{"formula": "an isolated pair of neutral He and Au atoms", "case": "lowest electronic state found, head-on collision, by centre-of-mass energy", "xc": "scalar-relativistic CCSD(T)", "remark": "not checked against measurements", "distance of closest approach (at 1000 eV) [Å]": 0.3052, "distance of closest approach (at 3000 eV) [Å]": 0.1863}
{"formula": "gaseous MoCpH", "case": "name: (cyclopentadienyl)hydridomolybdenum", "xc": "ωB97X-D3(BJ)", "remark": "a ground state's spin is unsure", "shortest Mo-C distance (center to ligand) [Å]": 2.124, "longest Mo-C distance (center to ligand) [Å]": 2.323, "Mo-H distance (center to ligand) [Å]": 1.815, "Cp-Mo-H angle [degrees]": 159}